First-principles data

formula & system & functional & remark & magnetic moment of the Mn solute [μB] \\
\hline
Mn substituting for Ni at the (110) twin boundary in MnP-type NiSi & 2.94 solute atoms per nm² & DFT-r2SCAN & the functionals differ on the solute's moment & 2.14 \\
Mn solute at the (11$\bar{2}$1)[1$\bar{1}$00] STGB in hcp Ru & substituting for Ru, 4.77 solute atoms per nm² & DFT (LDA) & - & 1.82 \\
Mn substituting for Al at the Σ3 (112)[1-10] symmetric tilt grain boundary in CsCl-type RuAl & 2.29 solute atoms per nm² & DFT-r2SCAN & the functionals differ on the solute's moment & 3.02 \\
Mn substituting for Al at the Σ3 (112)[1$\bar{1}$0] symmetric tilt grain boundary in CsCl-type NiAl & 2.49 solute atoms per nm² & DFT (LDA) & - & 3.11 \\
Mn solute at the Σ9 (114)[1$\bar{1}$0] STGB in bcc Mo & substituting for Mo, 1.19 solute atoms per nm² & DFT-PBEsol & the functionals differ on the solute's moment & 0.00 \\
Mn occupying Si sites at the (011) twin plane in C54 TiSi$_{2}$ & 3.53 solute atoms per nm², with a the shortest axis and c the longest & DFT (LDA) & the functionals differ on the solute's moment & 1.17 \\